Simulation summary

At the DFT (r2SCAN) level, the W_Ru-H_i pair in ruthenium metal (Ru) (P6_3/mmc) (96-site supercell, 4.51 Å apart, sharing 1 host neighbour, H beside 6 Ru) (remark: not checked against measurements) shows a binding energy (positive for attraction) of 0.011 eV.